| compound | case | functional | remark | result |
|---|---|---|---|---|
| H_i near the SiO2/4H-SiC(1-100) interface | 0.1 Å into the 4H-SiC from interface 1, bonded to 1 O at charge +1, bonded to 1 O at charge -1, Fermi level at the VBM of 4H-SiC, against H2 molecules | hybrid DFT (HSE06) | one site in one model; not checked against measurements | formation energy, charge state 0 1.02 eV |
| AlN in non-crystalline form | reaction Al-N + HF → Al-F + H-N of one molecule with one Al-N bond, one representative scissile bond (1.86 Å), attacked Al centre bound to 4 N, leaving-group N bound to 4 Al at 84°, 112° and 136° to the scissile bond | r2SCAN+rVV10 | a learned potential made the glass; the molecule falls apart with no barrier; the attacked bond doesn't fully break | theoretical Eg (supercell, Γ, product state) 3.02 eV |
| the gas-phase dissociative electron attachment e⁻ + BMe2(NH2) → BMe(NH2)⁻ + CH3 | - | r2SCAN-D4//ωB97X-D3(BJ) | not checked against measurements | minimum energy thermochemically required for the reaction at 0 K 4.24 eV |
| clean CoSi2(111) surface with Si–Co–Si trilayer termination | surface Co atom (bonded to 7 Si, and to Al of the adsorbate; 0.5 Å below the adsorbate-free surface's top heavy atom) beside reacted AlH3(NMe3) (split into C3H11AlN (on Co and Si) and H (on Co)), adsorbate coverage of 0.91 per nm² | r2SCAN+rVV10 | other products may be lower | smallest bond length d(Co–Si) 2.23 angstrom; longest Co–Si bond 2.39 angstrom; Co–Al(ads) bond length 2.33 angstrom |